At the harmonic transition-state theory on r2SCAN+rVV10//rev-vdW-DF2 level, Hf(NH3)Br3(ads) → Hf(NH3)Br2(ads) + Br(ads) on HfN(100) with mixed Hf/N termination (remark: the same calculation in rev-vdW-DF2 missed its lab check on barriers) shows a 200 °C forward rate constant, log10(k/s⁻¹) of 9.3, a 300 °C forward rate constant, log10(k/s⁻¹) of 9.9, a 400 °C forward rate constant, log10(k/s⁻¹) of 10.3 and a base-10 logarithm of the per-site reverse rate constant in s⁻¹ at 300 °C and unit coverages of 8.9. According to harmonic transition-state theory on rev-vdW-DF2, conversion of adsorbed Mo((CH3)3CN)2(N(CH3)2)2 into Mo(CH3C(CH2)(CH3)N)((CH3)3CN)(N(CH3)2)2* plus adsorbed H on Mo(321), NH precoverage 9.0 nm⁻² (A = 1.67 nm²) (remark: this method missed its lab check on clean surfaces' barriers; the layer rearranges into a higher form than its reference, and a lower one may exist; it may split as it lands; the barrier may be far too high, as the path may not begin at the reactant's lowest pose; the search may have missed a lower arrangement of the layer; may be too fast, as any rise to the separated fragments isn't counted) has a 200 °C forward rate constant, log10(k/s⁻¹) of -5.9, a 300 °C forward rate constant, log10(k/s⁻¹) of -2.1 and a 400 °C forward rate constant, log10(k/s⁻¹) of 0.5. At the harmonic transition-state theory on r2SCAN+rVV10//rev-vdW-DF2 level, the reaction Rh(acac)3* → Rh(CH3C(O)CHC(CH2)O)(acac)2* + H* on Rh(211) predosed with 5.6 CO per nm² (1.78 nm² cell, acac: acetylacetonate) (remark: the same calculation in rev-vdW-DF2 missed its lab check on clean surfaces' barriers; the slab's lower magnetic state isn't used; may be too fast, as any rise to the separated fragments isn't counted) shows a 200 °C forward rate constant, log10(k/s⁻¹) of 8.8, a 300 °C forward rate constant, log10(k/s⁻¹) of 9.5 and a 400 °C forward rate constant, log10(k/s⁻¹) of 10.0. At the harmonic transition-state theory on r2SCAN+rVV10//rev-vdW-DF2 level, the reaction Mo(OH)Cl4* → MoCl4* + OH* on Mo/Si-terminated tetragonal MoSi2(110) (remark: the same calculation in rev-vdW-DF2 missed its lab check on barriers) shows a 200 °C forward rate constant, log10(k/s⁻¹) of 4.3, a 300 °C forward rate constant, log10(k/s⁻¹) of 5.9, a 400 °C forward rate constant, log10(k/s⁻¹) of 7.0 and a base-10 logarithm of the per-site reverse rate constant in s⁻¹ at 300 °C and unit coverages of 2.4. At the harmonic transition-state theory on rev-vdW-DF2 level, the reaction Al(EtCp)I* → Al(EtCp)* + I* on Al-terminated NiAl(100) (remark: this method missed its lab check on barriers; an adsorbate's ring lies on the surface, and has nearly left its metal; close to its periodic image, so may depend on the cell's size) shows a 200 °C forward rate constant, log10(k/s⁻¹) of 11.2, a 300 °C forward rate constant, log10(k/s⁻¹) of 11.5, a 400 °C forward rate constant, log10(k/s⁻¹) of 11.7 and a base-10 logarithm of the per-site reverse rate constant in s⁻¹ at 300 °C and unit coverages of 8.5. According to harmonic transition-state theory on rev-vdW-DF2, the reaction SiBr3N(CH3)2* → N(CH3)2* + SiBr3* on Si-terminated Mo5Si3(110) (remark: this method missed its lab check on barriers; only an estimate, as no saddle converged; further bonds break past the saddle) has a 200 °C forward rate constant, log10(k/s⁻¹) of 13.0, a 300 °C forward rate constant, log10(k/s⁻¹) of 13.1, a 400 °C forward rate constant, log10(k/s⁻¹) of 12.9, a base-10 logarithm of the per-site reverse rate constant in s⁻¹ at 300 °C and unit coverages of 0.4 and a log₁₀ of the surface reaction probability per collision from the gas phase at 300 °C of -0.2. At the harmonic transition-state theory on RPBE//rev-vdW-DF2 level, AlHCl(ads) → AlH(ads) + Cl(ads) on RuAl(110) with mixed Al/Ru termination shows a 200 °C forward rate constant, log10(k/s⁻¹) of 0.9, a 300 °C forward rate constant, log10(k/s⁻¹) of 2.9, a 400 °C forward rate constant, log10(k/s⁻¹) of 4.3 and a base-10 logarithm of the per-site reverse rate constant in s⁻¹ at 300 °C and unit coverages of 12.2. According to harmonic transition-state theory on RPBE//rev-vdW-DF2, the reaction CH3CH2I* → C2H5* + I* on Ir(111) precovered with 3.1 acac per nm² (1.61 nm² cell, acac: acetylacetonate) (remark: the layer has a lower arrangement that the search missed; the layer rearranges into a higher form than its reference, and a lower one may exist; the search may have missed a lower arrangement of the layer; further bonds break past the saddle; the reactant is unbound in this method, so this means little) has a 200 °C forward rate constant, log10(k/s⁻¹) of -16.3, a 300 °C forward rate constant, log10(k/s⁻¹) of -11.4 and a 400 °C forward rate constant, log10(k/s⁻¹) of -8.0.